DFT results

Within DFT-r2SCAN, the Sc-Cu-Ag compound Sc8CuAg2 in C2/m is found to have a principal EFG component Vzz at the Cu site of -1.69 ×10²¹ V/m², a Cu quadrupolar asymmetry parameter ηQ of 0.59, an abs(CQ) for Cu of 9.02 MHz, a max. NQR freq. (Cu) of 4.77 MHz, a principal EFG component Vzz at the Ag site of -9.07 ×10²¹ V/m² and an Ag quadrupolar asymmetry parameter ηQ of 0.40. Within DFT-r2SCAN, the Mg-Ag-Al compound Mg6AgAl2 in P-62m is found to have a principal EFG component Vzz at the Ag site of 2.73 ×10²¹ V/m², an Ag quadrupolar asymmetry parameter ηQ of 0.00, a principal EFG component Vzz at the Al site of 2.28 ×10²¹ V/m², an Al quadrupolar asymmetry parameter ηQ of 0.00, an abs(CQ) for Al of 8.07 MHz and a max. NQR freq. (Al) of 2.42 MHz. KAm2F8 (potassium americium fluoride) in C2/m was studied in DFT-r2SCAN, where its principal EFG component Vzz at the K site equals -0.63 ×10²¹ V/m², its K quadrupolar asymmetry parameter ηQ equals 0.50, its abs(CQ) for K equals 0.913 MHz and its max. NQR freq. (K) equals 0.475 MHz. C10H5Cl2NO2 in P-1 was studied in r2SCAN+rVV10, where its principal EFG component Vzz at the N site equals -7.68 ×10²¹ V/m², its N quadrupolar asymmetry parameter ηQ equals 0.05, its abs(CQ) for N equals 3.79 MHz and its max. NQR freq. (N) equals 2.90 MHz. ThI2Cl2 in C2/m was studied in r2SCAN+rVV10, where its principal EFG component Vzz at the Th site equals -10.4 ×10²¹ V/m², its Th quadrupolar asymmetry parameter ηQ equals 0.65, its abs(CQ) for Th equals 781 MHz, its max. NQR freq. (Th) equals 219 MHz, its principal EFG component Vzz at the Cl site equals 4.47 ×10²¹ V/m² and its Cl quadrupolar asymmetry parameter ηQ equals 0.35. Within DFT-r2SCAN, the Ce-Th-Pt compound CeThPt6 in P4/mmm is found to have a principal EFG component Vzz at the Th site of 0.67 ×10²¹ V/m², a Th quadrupolar asymmetry parameter ηQ of 0.00, an abs(CQ) for Th of 50.6 MHz and a max. NQR freq. (Th) of 15.2 MHz. the Zr-Bi compound ZrBi in P4/nmm was studied in r2SCAN+rVV10, where its principal EFG component Vzz at the Zr site equals 4.61 ×10²¹ V/m², its Zr quadrupolar asymmetry parameter ηQ equals 0.00, its abs(CQ) for Zr equals 19.6 MHz, its max. NQR freq. (Zr) equals 5.88 MHz, its principal EFG component Vzz at the Bi site equals 0.06 ×10²¹ V/m² and its Bi quadrupolar asymmetry parameter ηQ equals 0.00. C14H12Cl2CuN4S2 in P21 was studied in r2SCAN+rVV10, where its principal EFG component Vzz at the Cu site equals -3.89 ×10²¹ V/m², its Cu quadrupolar asymmetry parameter ηQ equals 0.75, its abs(CQ) for Cu equals 20.7 MHz and its max. NQR freq. (Cu) equals 11.3 MHz. Within DFT-r2SCAN, CaNiGe3 in I4mm is found to have a principal EFG component Vzz at the Ca site of 0.71 ×10²¹ V/m², a Ca quadrupolar asymmetry parameter ηQ of 0.00, an abs(CQ) for Ca of 0.701 MHz, a max. NQR freq. (Ca) of 0.150 MHz, a principal EFG component Vzz at the Ni site of -2.14 ×10²¹ V/m² and a Ni quadrupolar asymmetry parameter ηQ of 0.00. the Pd-Au-Zn compound Pd3Au12Zn in P4/mmm was studied in DFT-r2SCAN, where its principal EFG component Vzz at the Zn site equals -0.66 ×10²¹ V/m², its Zn quadrupolar asymmetry parameter ηQ equals 0.00, its abs(CQ) for Zn equals 1.94 MHz and its max. NQR freq. (Zn) equals 0.582 MHz. Within r2SCAN+rVV10, K2Po5 in C2/m is found to have a principal EFG component Vzz at the K site of -0.65 ×10²¹ V/m², a K quadrupolar asymmetry parameter ηQ of 0.35, an abs(CQ) for K of 0.953 MHz and a max. NQR freq. (K) of 0.486 MHz. Sc2CuN (scandium copper nitride) in Cmcm was studied in DFT-r2SCAN, where its principal EFG component Vzz at the Cu site equals -5.96 ×10²¹ V/m², its Cu quadrupolar asymmetry parameter ηQ equals 0.44, its abs(CQ) for Cu equals 31.7 MHz, its max. NQR freq. (Cu) equals 16.4 MHz, its principal EFG component Vzz at the N site equals 0.51 ×10²¹ V/m² and its N quadrupolar asymmetry parameter ηQ equals 0.51. Within DFT-r2SCAN, the Fe-Ni-Ru compound Fe3Ni12Ru in P4/mmm is found to have a principal EFG component Vzz at the Ru site of 0.48 ×10²¹ V/m², a Ru quadrupolar asymmetry parameter ηQ of 0.00, an abs(CQ) for Ru of 5.33 MHz and a max. NQR freq. (Ru) of 1.60 MHz. CoNi3 in Pmm2 was studied in DFT-r2SCAN, where its principal EFG component Vzz at the Co site equals 0.71 ×10²¹ V/m², its Co quadrupolar asymmetry parameter ηQ equals 0.20, its abs(CQ) for Co equals 7.20 MHz and its max. NQR freq. (Co) equals 1.54 MHz. Within DFT-r2SCAN, ScGeTaO6 in P42nm is found to have a principal EFG component Vzz at the Sc site of 2.86 ×10²¹ V/m², a Sc quadrupolar asymmetry parameter ηQ of 0.22, an abs(CQ) for Sc of 15.2 MHz, a max. NQR freq. (Sc) of 3.24 MHz, a principal EFG component Vzz at the Ge site of 3.27 ×10²¹ V/m² and a Ge quadrupolar asymmetry parameter ηQ of 0.50. SrNiCuSi2 (strontium nickel copper silicide) in I-4m2 was studied in DFT-r2SCAN, where its principal EFG component Vzz at the Sr site equals -0.55 ×10²¹ V/m², its Sr quadrupolar asymmetry parameter ηQ equals 0.00, its abs(CQ) for Sr equals 4.03 MHz, its max. NQR freq. (Sr) equals 0.672 MHz, its principal EFG component Vzz at the Ni site equals 0.12 ×10²¹ V/m² and its Ni quadrupolar asymmetry parameter ηQ equals 0.00. Within r2SCAN+U+rVV10, RbNaVI6 in P312 is found to have a principal EFG component Vzz at the I site of 40.5 ×10²¹ V/m², an I quadrupolar asymmetry parameter ηQ of 0.23, an abs(CQ) for I of 673 MHz and a max. NQR freq. (I) of 200 MHz. the Ca-Pd-Ag-Ga compound Ca2Pd4AgGa3 in P-4m2 was studied in DFT-r2SCAN, where its principal EFG component Vzz at the Ca site equals 1.45 ×10²¹ V/m², its Ca quadrupolar asymmetry parameter ηQ equals 0.28, its abs(CQ) for Ca equals 1.44 MHz, its max. NQR freq. (Ca) equals 0.305 MHz, its principal EFG component Vzz at the Ag site equals 0.21 ×10²¹ V/m² and its Ag quadrupolar asymmetry parameter ηQ equals 0.00. Ba2Cu5Si4 (barium copper silicide) in C2/m was studied in DFT-r2SCAN, where its principal EFG component Vzz at the Ba site equals 11.2 ×10²¹ V/m², its Ba quadrupolar asymmetry parameter ηQ equals 0.26, its abs(CQ) for Ba equals 63.7 MHz and its max. NQR freq. (Ba) equals 32.2 MHz. AgCu(SO4)2 in R-3 was studied in r2SCAN+U, where its principal EFG component Vzz at the Ag site equals 4.24 ×10²¹ V/m², its Ag quadrupolar asymmetry parameter ηQ equals 0.00, its principal EFG component Vzz at the Cu site equals -1.73 ×10²¹ V/m², its Cu quadrupolar asymmetry parameter ηQ equals 0.00, its abs(CQ) for Cu equals 9.23 MHz and its max. NQR freq. (Cu) equals 4.61 MHz. Within DFT-r2SCAN, FeCo2Ni in Cmme is found to have a principal EFG component Vzz at the Fe site of 0.34 ×10²¹ V/m², a Fe quadrupolar asymmetry parameter ηQ of 0.72, a principal EFG component Vzz at the Ni site of -1.70 ×10²¹ V/m², a Ni quadrupolar asymmetry parameter ηQ of 0.40, an abs(CQ) for Ni of 6.64 MHz and a max. NQR freq. (Ni) of 3.41 MHz. Within DFT-r2SCAN, Na2OsCdH6 (sodium osmium cadmium hydride) in P-3m1 is found to have a principal EFG component Vzz at the H site of 1.09 ×10²¹ V/m², a H quadrupolar asymmetry parameter ηQ of 0.21, an abs(CQ) for H of 0.075 MHz and a max. NQR freq. (H) of 0.060 MHz. Within DFT-r2SCAN, the Mg-Au-Sn compound Mg5Au2Sn2 in Cmce is found to have a principal EFG component Vzz at the Sn site of 9.56 ×10²¹ V/m² and a Sn quadrupolar asymmetry parameter ηQ of 0.87. Within r2SCAN+U, Cu2Cd(SeO3)2Cl2 in C2/c is found to have a principal EFG component Vzz at the Cu site of -16.5 ×10²¹ V/m², a Cu quadrupolar asymmetry parameter ηQ of 0.13, an abs(CQ) for Cu of 88.0 MHz, a max. NQR freq. (Cu) of 44.1 MHz, a principal EFG component Vzz at the Cd site of -3.57 ×10²¹ V/m² and a Cd quadrupolar asymmetry parameter ηQ of 0.35.